- a-InGaZnO4 obtained at a quenching rate of 3 K ps⁻¹, In atom (bonded to 6 O; 3.83 Å from the defect) at interstitial H (charge -1; as H on metal; nearest metals In at 1.8 Å, Ga at 1.9 Å, Ga at 2.5 Å, Ga at 2.8 Å and In at 3.8 Å): HSE06 on r2SCAN geometries (remark: such values missed their lab check, which had only other elements; a learned potential made the glass; usually not the lowest form at this charge; includes a lasting rearrangement of the glass) ¹¹⁵In quadrupolar coupling constant C_Q 204 MHz
- SiH(NMe2)3 adsorbed on Si(100)-(2×1), with one H on each dimer atom, coverage 0.85 per nm², intact: r2SCAN+rVV10 (remark: not checked against measurements) adsorption energy (negative if bound) -0.56 eV
- gas-phase ligand exchange between ScCl3 and Zn(C2H5)2 to form Sc(C2H5)Cl2 and Zn(C2H5)Cl: PW6B95-D3(BJ)//ωB97X-D3(BJ) (remark: not checked against measurements) H(products) − H(reactants) at 298 K 32.6 kJ/mol
- H_fcc/Ru(0001) at θ_H = 1, C atom (in C4HF6; bonded to H and 2 C, and to Ru of the surface) of reacted hexafluorobutadiene (turned into C4HF6 (with H from the slab, on Ru)), coverage = 0.99/nm2: PBEsol ΔSCF on r2SCAN+rVV10 geometries (remark: not checked against measurements; other products may be lower) core-level C 1s binding-energy shift (relative to C bonded to 2 C and F in gaseous C4F6, after adding the adsorbate-free surface's work function) -4.80 eV
- β-Si3N4(0001) with NH2 and NH coverages of 6.0 and 6.0 nm⁻², band of the antisymmetric deformation of CH3 bonded to C (mixed with the antisymmetric deformation of CH3 bonded to N; scissor of CH2 bonded to C and N; 7 modes per cell) at the reacting site after the step N-H* + Hf(NEtMe)4 → N-Hf(NEtMe)3* + HNEtMe, 1.5 nm² supercell: PBEsol (remark: not checked against measurements; the product may have lower forms) infrared band strength per cell for out-of-plane polarisation 24 km/mol
- amorphous oxide of In and Zn in the atomic ratio 1:1, O atom (bonded to 3 In and 1 Zn; 3.47 Å from the defect) at an O vacancy (charge +2; the missing O was bonded to 3 In and 1 Zn; nearest metals Zn at 2.1 Å, In at 2.2 Å, In at 2.5 Å, In at 2.7 Å and Zn at 3.4 Å): HSE06 on r2SCAN geometries (remark: such values missed their lab check; a learned potential made the glass) oxygen-17 quadrupolar coupling C_Q 2.27 MHz
- Lu-doped rocksalt Al0.83Sc0.17N with 2.08% of the cation sites substituted, zero stress, one Al39Sc8LuN48 special quasirandom structure (SQS): HSE06 on r2SCAN+rVV10 geometries (remark: this method missed its lab check) calculated band gap (counting any defect levels) 3.17 eV
- amorphous HfO2 with 6.7×10¹⁴ OH/cm², full inhibitor layer of diethyl sulfide (bound by Et2S → Et2S*), surface cell area 1.19 nm², 2.5 molecules nm⁻²: transition-state theory on ωB97M-V//r2SCAN+rVV10 (remark: r2SCAN+rVV10 missed its lab check on layers' densities and losses; one patch of a glass that a learned potential made; this layer may not form) log10[k_des,mol (s⁻¹)] at 150 °C 8.2, log10[k_des,mol (s⁻¹)] at 250 °C 9.9, log10[k_des,mol (s⁻¹)] at 350 °C 11.0, log10[k_des,mol (s⁻¹)] at 450 °C 11.8
- (101)-oriented α-cristobalite SiO2 with a single-silanol surface concentration of 4.9 × 10¹⁴ cm⁻², C atom (in a molecule with no bond to the surface; bonded to H and 2 C; one of 5 alike) of intact adsorbed benzaldehyde, coverage = 0.61/nm2: PBEsol ΔSCF on r2SCAN+rVV10 geometries (remark: not checked against measurements) core-level C 1s binding-energy shift (relative to C bonded to H and 2 C in gaseous benzaldehyde, 1.38 and 1.40 Å from its heavy neighbours) -0.14 eV
- *CH3CH(CH3)NCCHNC(CH)CH3 → *CH3CH(CH3)NCCHNC(C)CH3 + *H on the Al/Co-terminated CoAl(110) facet: harmonic transition-state theory on optB88-vdW//rev-vdW-DF2 (remark: the same calculation in rev-vdW-DF2 missed its lab check on barriers; the program warned about an electronic state) log10(kf/s⁻¹) at 200 °C 6.5, log10(kf/s⁻¹) at 300 °C 7.7, log10(kf/s⁻¹) at 400 °C 8.5
- added fluorine atom in amorphous MoN, in one cell, at the most stable site, with nearby atoms Mo 2.14, Mo 2.16, N 2.53 Å away, without zero-point energy: PBEsol on rescaled r2SCAN geometries (remark: not checked against measurements; a learned potential made the glass) solution energy E_sol at the lowest-energy site (per atom, referenced to F2 gas) -3.26 eV
- reaction Ti(CH3CH(CH3)O)2N* → Ti(CH3CH(CH3)O)2* + N* on N/Ti-terminated TiN(100): optB88-vdW//rev-vdW-DF2 (remark: this method puts whole depositions too far uphill) reaction energy with each species adsorbed separately 2.61 eV
- intermediate in the aqueous cleavage of the Ta-N bond of TaO(OH)2-NHTaO(OH)2 (a cluster model of the oxidised surface of a nitride of Ta) by HO2⁻ (keeping its O-O bond), 3 further explicit waters, etchant at 1 mol/L, a path on which the metal first binds the new group; at this point: with the bond whole and a new group other than water on the metal: B3LYP-D4/C-PCM Ta–N(leaving group) distance 2.286 Å
- reaction 6 AlH3(N(CH3)3)(g) + 1/2 [ScI3]2(g) → Al3Sc(s) + 3 AlI(g) + 6 N(CH3)3(g) + 9 H2(g): optB88-vdW//rev-vdW-DF2 (remark: this method missed its lab check, putting depositions too far uphill) electronic energy of reaction 5.54 eV, ΔrG at 200 °C, pi = 1 bar for every gas -1.81 eV, ΔrG at 300 °C, pi = 1 bar for every gas -3.23 eV, ΔrG at 400 °C, pi = 1 bar for every gas -4.67 eV
- gas-phase reaction N2 → 2 N: a collision-limit estimate on PBE0-D3(BJ) with Lindemann falloff (remark: not checked against measurements) log10 of the upper limit to the rate constant in s⁻¹ at 300 °C in 100 Pa of N2 -78.0
- TaCl5⁻ + NH3⁺ ion-pair channel of gas-phase TaCl5(NH3) under electron impact: ωB97M-V//ωB97X-D3(BJ) (remark: not checked against measurements) thermochemical threshold Eth(0 K) 8.60 eV